DFT results

At the rev-vdW-DF2 level, the reaction SiF* → F* + Si* on Si-terminated tetragonal WSi2(112) precovered with 4.8 Cl per nm² (surface cell area 1.24 nm²) (remark: this method missed its lab check on clean surfaces' barriers) shows an activation energy (E_a) relative to the adsorbed reactant state of 1.41 eV and a change in transition-state energy from the clean surface, with both energies relative to the gas of 0.59 eV. According to r2SCAN+rVV10//rev-vdW-DF2, the surface reaction RuH2(PF3)4(a) → RuH2(PF3)3(a) + PF3(a) on Al-terminated RuAl(100) with H preadsorbed at 13.6 atoms nm⁻² (surface cell area 1.61 nm²) (remark: the same calculation in rev-vdW-DF2 missed its lab check on clean surfaces' barriers; an adsorbed state may be short-lived; it may split as it lands; only an estimate, as no saddle converged) has an activation energy (E_a) relative to the adsorbed reactant state of 0.78 eV. According to r2SCAN+rVV10//rev-vdW-DF2, the reaction COOH* → CO2* + H* on Rh(211) precovered with 5.6 CO per nm² (1.07 nm² cell) (remark: the same calculation in rev-vdW-DF2 missed its lab check on clean surfaces' barriers; the barrier may be too high, as the path starts above the reactants' lowest state; the slab's lower magnetic state isn't used) has an activation energy (E_a) relative to the adsorbed reactant state of 0.97 eV and a reverse reaction barrier with respect to separately adsorbed products of 0.81 eV. According to r2SCAN+rVV10//rev-vdW-DF2, SiCl4* → SiCl3* + Cl* on Co/Si-terminated CoSi(100) with 1.9 (Cp) per nm² already adsorbed (surface cell area 1.56 nm²) (remark: the same calculation in rev-vdW-DF2 missed its lab check on clean surfaces' barriers; DFT didn't follow the whole path; the slab's lower magnetic state isn't used) has an activation energy (E_a) relative to the adsorbed reactant state of 0.43 eV. At the rev-vdW-DF2 level, *(CH3)2NNH2 → *CH3N(CH2)NH2 + *H on CO*-precovered Ir(111), 7.8 CO* nm⁻² (surface cell area 1.03 nm²) (remark: this method missed its lab check on clean surfaces' barriers; the layer rearranges into a higher form than its reference, and a lower one may exist) shows an activation energy (E_a) relative to the adsorbed reactant state of 1.10 eV and a change in transition-state energy from the clean surface, with both energies relative to the gas of 0.99 eV. At the RPBE//rev-vdW-DF2 level, the reaction Ni(CH2CHCH2)(Cp)* → Ni(CH2CCH2)(Cp)* + H* on Ni-terminated δ-Ni2Si(100) (axes b < a < c) precovered with 3.8 Cl per nm² (surface cell area 1.05 nm²) (remark: the layer rearranges into a higher form than its reference, and a lower one may exist; the reactant is unbound in this method, so this means little) shows an activation energy (E_a) relative to the adsorbed reactant state of 1.31 eV. According to r2SCAN+rVV10//rev-vdW-DF2, scission of surface-bound HfH(NH2)Cl into surface-bound HfHCl and NH2 on the Hf/N termination of HfN(100) (remark: the same calculation in rev-vdW-DF2 missed its lab check) has an activation energy (E_a) relative to the adsorbed reactant state of 1.26 eV. According to r2SCAN+rVV10//rev-vdW-DF2, the surface reaction HCHO(ads) → CH2(ads) + O(ads) on Cp-covered Ru(0001) (1.9 Cp nm⁻²) (surface cell area 1.59 nm²) (remark: the same calculation in rev-vdW-DF2 missed its lab check on clean surfaces' barriers) has an activation energy (E_a) relative to the adsorbed reactant state of 1.08 eV and a reverse reaction barrier with respect to separately adsorbed products of 2.13 eV. At the rev-vdW-DF2 level, the reaction SiI3CH3* → CH3* + SiI3* on Si-terminated HfSi(210) (axes b < c < a) (remark: this method missed its lab check; an adsorbate has partly split; it probably has a faster way to split; only an estimate, as no saddle converged) shows an activation energy (E_a) relative to the adsorbed reactant state of 0.76 eV. According to r2SCAN+rVV10//rev-vdW-DF2, the reaction Al(dmap)Cl* → AlCl* + dmap* on Al-terminated Ni2Al3(10-11) (dmap: 1-dimethylamino-2-propoxide) (remark: the same calculation in rev-vdW-DF2 missed its lab check; DFT didn't follow the whole path) has an activation energy (E_a) relative to the adsorbed reactant state of 1.42 eV. According to RPBE//rev-vdW-DF2, the reaction Al(C2H5)(CH3)* → Al(CH3)* + C2H5* on Al-terminated D0₂₃-ZrAl3(110) has an activation energy (E_a) relative to the adsorbed reactant state of 0.03 eV. At the RPBE//rev-vdW-DF2 level, the reaction AlH(N(CH3)2)2* → AlH(N(CH3)2)* + N(CH3)2* on Al-terminated NiAl(100) shows an activation energy (E_a) relative to the adsorbed reactant state of 0.82 eV and a transition-state energy referenced to the vapor-phase reactant of -1.13 eV. According to r2SCAN+rVV10//rev-vdW-DF2, the reaction MoCp(CO)2(NO)* → Mo(CO)2(NO)* + (Cp)* on Mo(321) precovered with 10.8 H per nm² (surface cell area 1.67 nm²) (remark: the same calculation in rev-vdW-DF2 missed its lab check on clean surfaces' barriers; an adsorbed state may be short-lived; the barrier may be far too high, as the path may not begin at the reactant's lowest pose; only an estimate, as no saddle converged) has an activation energy (E_a) relative to the adsorbed reactant state of 2.81 eV. At the rev-vdW-DF2 level, the reaction TiCpCl* → TiCl* + (Cp)* on Si/Ti-terminated C54-TiSi2(131) (axes a < b < c) (remark: this method missed its lab check; the saddle has no imaginary mode on a rigid slab; the surface itself rearranges; DFT didn't follow the whole path) shows an activation energy (E_a) relative to the adsorbed reactant state of 1.36 eV. At the optB88-vdW//rev-vdW-DF2 level, the reaction CpH* → (Cp)* + H* on Al/Cu-terminated θ-CuAl2(101) (remark: the same calculation in rev-vdW-DF2 missed its lab check) shows an activation energy (E_a) relative to the adsorbed reactant state of 0.57 eV and a transition-state energy referenced to the vapor-phase reactant of -0.12 eV. According to rev-vdW-DF2, the reaction SiH3CH2CHCH2* → CH2CHCH2* + SiH3* on Ni/Si-terminated NiSi(010) (axes b < a < c) (remark: this method missed its lab check; a much lower path may exist) has an activation energy (E_a) relative to the adsorbed reactant state of 1.54 eV and a transition-state energy referenced to the vapor-phase reactant of -1.14 eV. According to RPBE//rev-vdW-DF2, SiH2I2* → SiHI2* + H* on tetragonal MoSi2(112), Si-terminated, 9.7 CO nm⁻² precoverage (surface cell area 1.24 nm²) (remark: the surface itself rearranges; the layer rearranges into a lower form than its reference; an adsorbed state may be short-lived; the layer has a lower arrangement that the search missed; counts from the reactant's rearranged layer; the top may be too high, as its layer is in a higher form than the reactant's; may include a further rebuilding of the surface; the reactant is unbound in this method, so this means little) has an activation energy (E_a) relative to the adsorbed reactant state of 4.52 eV. At the optB88-vdW//rev-vdW-DF2 level, the reaction Co(EtCp)2* → Co(EtCp)* + (EtCp)* on Si-terminated CoSi2(111) precovered with 4.7 I per nm² (1.49 nm² cell) (remark: the same calculation in rev-vdW-DF2 missed its lab check on clean surfaces' barriers; includes a transfer of charge that depends on the cell, and is probably overstated; DFT didn't follow the whole path) shows an activation energy (E_a) relative to the adsorbed reactant state of 2.43 eV. At the r2SCAN+rVV10//rev-vdW-DF2 level, the reaction Si3H8* → SiH3SiH2* + SiH3* on Si-terminated IrSi(011) (axes b < a < c) precovered with 2.5 CH2CHCH2 per nm² (1.57 nm² cell) (remark: the same calculation in rev-vdW-DF2 missed its lab check on clean surfaces' barriers; it may split as it lands; the layer rearranges into a higher form than its reference, and a lower one may exist; the path may rise further; only an estimate, as no saddle converged; further bonds break past the saddle) shows an activation energy (E_a) relative to the adsorbed reactant state of 0.73 eV. At the r2SCAN+rVV10//rev-vdW-DF2 level, the dissociation of adsorbed SiH3Br into adsorbed SiH3 and adsorbed Br on the Si-terminated (021) surface of ZrSi2 (c < a < b setting) (remark: the same calculation in rev-vdW-DF2 missed its lab check) shows an activation energy (E_a) relative to the adsorbed reactant state of 0.17 eV and a transition-state energy referenced to the vapor-phase reactant of -0.36 eV. At the RPBE//rev-vdW-DF2 level, the reaction Al(CH3)2Cl* → Al(CH3)Cl* + CH3* on Al/Sc-terminated Al3Sc(111) precovered with 4.3 N(CH3)2 per nm² (1.16 nm² cell) (remark: the surface itself rearranges; the layer rearranges into a higher form than its reference, and a lower one may exist; an adsorbed state may be short-lived; the saddle has no imaginary mode on a rigid slab; the reactant is unbound in this method, so this means little) shows an activation energy (E_a) relative to the adsorbed reactant state of 2.86 eV.